We ran DFT-r2SCAN on an O atom (bonded to 1 In, 2 Ga and 1 Zn; 2.81 Å from the defect) at interstitial H (charge -1; as a hydroxyl; nearest metals Ga at 2.4 Å, Ga at 2.5 Å, In at 2.6 Å, Ga at 2.7 Å and In at 2.9 Å) in a-InGaZnO (In:Ga:Zn = 1:4:1) (remark: such values missed their lab check; a learned potential made the glass; metals trap two of the electrons, and in HSE06 such forms are almost never as stable as charge +1; includes a lasting rearrangement of the glass; the sign means little, as η is near 1) and found that its quadrupole coupling C_Q of ¹⁷O is 3.31 MHz and its field-gradient asymmetry η is 0.95.
When cubic AgCdSb [F-43m] (structure optimized with r2SCAN) is calculated with PBEsol + Boltzmann transport with a constant mean free path (remark: not checked against measurements; without dispersion, so weakly bound layers or chains may lie too far apart), the transverse orbital magnetoresistance Δρ/ρ (averaged over three axes, with field times mean free path at 100 T nm) is 1.8 %, the transverse orbital magnetoresistance Δρ/ρ (averaged over three axes, with field times mean free path at 1000 T nm) is 43 %, the longitudinal orbital magnetoresistance Δρ/ρ (averaged over three axes, with field times mean free path at 100 T nm) is 1.7 % and the longitudinal orbital magnetoresistance Δρ/ρ (averaged over three axes, with field times mean free path at 1000 T nm) is 20 %.
We ran DFT-PBEsol on the 180° DW on (10-10) in wurtzite-type ZnO (m-plane IDB*, +3% basal-plane biaxial strain) (remark: not checked against measurements) and found that its wall energy is 129.4 mJ/m², its barrier for the whole wall to move one step is 145.2 mJ/m² and its change in polarization across the wall is 145.6 μC/cm².
When 3-hexyne adsorbed on AlN(0001) with a mixed 3:1 NH2:NH3 termination, one group on every top Al atom (1.00 nm² surface unit cell) is calculated with transition-state theory on ωB97M-V//r2SCAN+rVV10 (remark: not checked against measurements; the polar slab has an unscreened field), the Arrhenius activation energy of molecular desorption (250 °C) is 0.49 eV, the log10 of the rate constant of molecular desorption in s⁻¹ (150 °C) is 10.9, the log10 of the rate constant of molecular desorption in s⁻¹ (250 °C) is 12.0 and the log10 of the rate constant of molecular desorption in s⁻¹ (350 °C) is 12.7.
When a surface O atom (bonded to Si, and to Mo of the adsorbate; 0.3 Å below the adsorbate-free surface's top heavy atom) beside the adsorbed product of the step O-MoCl4* + iPrOH → O-MoCl3(OiPr)* + HCl (earlier: MoCl5 binds at O-H and loses Cl as HCl) on (101)-oriented α-cristobalite SiO2 with a single-silanol surface concentration of 4.9 × 10¹⁴ cm⁻² (adsorption density 0.61 nm⁻²) is calculated with HSE06 ΔSCF on r2SCAN+rVV10 geometries (remark: its lab check passed, but had no case like this; the product may have lower forms), the core-level O 1s binding energy (from the vacuum level of the adsorbate-free surface, calibrated to one measured line) is 537.28 eV and the core-level O 1s binding-energy shift (relative to the substrate's own line) is -0.67 eV.
We ran ωB97M-V//ωB97X-D3(BJ) on the gas-phase electron-impact dissociative ionization FCN + e⁻ → N⁺ + CF + 2e⁻ (parent molecule: cyanogen fluoride) and found that its thermochemical threshold energy at 0 K is 21.76 eV.
We ran DFT-r2SCAN on Zn/Hf co-substituted wurtzite GaN with cation-site fractions of 12.5% Zn and 12.5% Hf (fully relaxed Ga36Zn6Hf6N48 supercell, one special quasi-random structure) (remark: not checked against measurements) and found that its longitudinal sound speed along c at open circuit is 6.75 km/s.
When the reaction cyclo[CH2CHCHCHCHCH]* → C6H6* + H* on Si-terminated C54-TiSi2(111) is calculated with RPBE//rev-vdW-DF2 (remark: not checked against measurements), the reaction energy (each species adsorbed separately) is -0.78 eV.